DFT results

1. Ga2Mo3VC2 (space group P3m1, No. 156): SCAN density of states within about 0.4 eV of the Fermi energy 0.568 states/eV per atom
2. Ir4MgSr2Sb3 (space group P-4m2, No. 115), Pb at the Sb position (Pb_Sb) (5-fold site), site fraction 1/12: r²SCAN density of states within about 0.4 eV of the Fermi energy 0.472 states/eV per atom
3. Ag7Al (space group Fm-3m): HSE12 (remark: doubtful) density of states within about 0.4 eV of the Fermi energy 0.184 states/eV per atom
4. In5RuLa (space group P4/mmm, No. 123), neutral interstitial Ru (Ru_i), 28-atom supercell: GGA-PBEsol density of states within about 0.4 eV of the Fermi energy 0.492 states/eV per atom
5. Ti4NiCu (space group P4/mmm), Mn substituting for Ni, 1 in 4: HISS density of states within about 0.4 eV of the Fermi energy 0.489 states/eV per atom
6. PbAl11Ru2 (space group Imm2, No. 44), closely spaced impurity pair: HSE density of states within about 0.4 eV of the Fermi energy 0.289 states/eV per atom
7. ZrTe2 (space group P63mc, No. 186): HISS+SOC density of states within about 0.4 eV of the Fermi energy 0.195 states/eV per atom
8. GaIn2Ag9 (space group P4/mmm, No. 123), neutral Ag vacancy (V_Ag) (site 4 of 4), 24-atom supercell: GGA-PBEsol (remark: doubtful) density of states within about 0.4 eV of the Fermi energy 0.338 states/eV per atom